Calculated properties

Calculations on FrLiLa2O4 in Cmcm with r2SCAN yield an a-axis electron effective mass of 0.41 mₑ, a me*[010] of 1.2 mₑ and an electron effective mass along the c axis of 1.4 mₑ.

Calculations on NaCmMo2O8 in I-4 with r2SCAN yield a mean Na Bader volume of 8.3 Å³, an average QTAIM atomic volume of Cm of 16.5 Å³, a mean Mo Bader volume of 9.8 Å³ and a mean O Bader volume of 14.3 Å³.

With HSE06, we obtain for monoclinic Cl4I2K2Os in #12 a theoretical direct band gap of 1.53 eV.

With r2SCAN, we obtain for tetragonal MnNbPt2 in #123 a reflectance (λ = 450 nm) of 58 %, a reflectance (λ = 550 nm) of 62 %, a reflectance (λ = 633 nm) of 60 % and a reflectance (λ = 650 nm) of 60 %.

Calculations on monoclinic BLi3O7SiSn in #11 with r2SCAN yield a B quadrupolar coupling constant CQ (absolute value) of 2.61 MHz and a frequency of the uppermost B NQR line of 1.33 MHz.

With r2SCAN, we obtain for tetragonal Ga3La4Mg in #123 a formation energy of -0.49 eV/atom.

With r2SCAN, we obtain for monoclinic B2Ba2O6Sr in #12 a density of states effective mass for electrons of 0.69 mₑ, a NC (300 K) of 1.4e+19 cm^-3, an energy separation between the two lowest conduction bands of 1.06 eV, an effective mass of a hole (m*h) of 2.9 mₑ, a m*_DOS,h of 5.4 mₑ and an effective density of states in the valence band at 300 K of 3.2e+20 cm^-3.

Calculations on Mg3Rh2Au in P4/mmm with r2SCAN yield a plasma frequency of 5.23 eV, a root-mean-square Fermi velocity of 7.24 ×10⁵ m/s, a figure of merit ρ0λ of 13.6 ×10⁻¹⁶ Ω m², a minimum plasma frequency of 5.08 eV, a highest plasma frequency ωp in any direction of 5.53 eV and a ρ0λ along the best axis of 13.6 ×10⁻¹⁶ Ω m².

Calculations on Ce3BiTe2 in P-3m1 with r²SCAN+rVV10 yield a mean atomic volume of 33.8 Å³/atom.

Calculations on orthorhombic BaCuSe3Y in #63 with r²SCAN+rVV10 yield a mean Ba Bader volume of 26.5 Å³, a mean Y Bader volume of 14.8 Å³, a mean Cu Bader volume of 14.6 Å³ and a mean Se Bader volume of 32.3 Å³.

With r2SCAN, we obtain for Ca2PtAl3 in P63/mmc a NN Pt–Al separation of 2.69 Å and a NN Ca–Al separation of 3.15 Å.

With r²SCAN+rVV10, we obtain for tetragonal Br2Pd2S in #141 a conduction-band effective mass parallel to the ab plane of 1.4 mₑ and an electron effective mass along the c axis of 0.71 mₑ.

With r2SCAN, we obtain for hexagonal FeSb2Sc3Zr3 in #189 a maximum ρλ over the transport axes of 44.8 ×10⁻¹⁶ Ω m² and a spin polarization of the current of 38 %.

With r²SCAN+rVV10, we obtain for C20H12ClO2PS in P-1 an energy offset between the first and second valence bands of 0.18 eV.

With r2SCAN, we obtain for tetragonal Co2Ga2IrMn2Pt in #115 a m(Mn) of 3.47 μB, a m(Ir) of 0.09 μB, a m(Pt) of 0.18 μB and a m(Ga) of -0.06 μB.

With r2SCAN, we obtain for orthorhombic NbNi6W in #25 a nearest-neighbour Ni–Ni distance of 2.45 Å, a NN Nb–Ni separation of 2.51 Å and a NN W–Ni separation of 2.51 Å.

Calculations on monoclinic BiRb2Te4Y in #10 with r²SCAN+rVV10 yield an effective mass of electrons of 0.29 mₑ.

With r2SCAN, we obtain for monoclinic AgCa2Pd2 in #15 a mean Ca Bader volume of 14.4 Å³, a mean Pd Bader volume of 26.7 Å³ and a mean Ag Bader volume of 26.2 Å³.

With r2SCAN, we obtain for tetragonal AlLa2Pd4Sn3 in #115 an interband ε2 at 0.5 eV of 65, an interband ε2 at 0.75 eV of 35, an interband ε2 at 1 eV of 20, an interband ε2 at 1.25 eV of 17, an interband ε2 at 1.5 eV of 14 and an interband ε2 at 2 eV of 14.

Calculations on NiSb2O6 in P321 with r²SCAN+U yield a hole eff. mass (ab plane) of 8.1 mₑ and a m*h,∥c of 26 mₑ.

With r²SCAN+rVV10, we obtain for HgBr2 in P-3m1 a mean Hg Bader volume of 20.9 Å³ and a mean Br Bader volume of 33.5 Å³.

With r2SCAN, we obtain for hexagonal As2Ga2Sr in #194 a hull distance of 13 meV per atom, an E_coh of 3.42 eV/atom and a density ρ of 5.13 g/cm³. In experiments on As2Ga2Sr (monoclinic, P2/m), the density is 5.175 g/cm³ (200 K, X-ray density).

Calculations on Rh2Ga3 in I4/mmm with r2SCAN yield a mean atomic volume of 14.0 Å³/atom.

With r2SCAN, we obtain for orthorhombic H4Na2Zn in #62 an effective mass of electrons of 0.63 mₑ.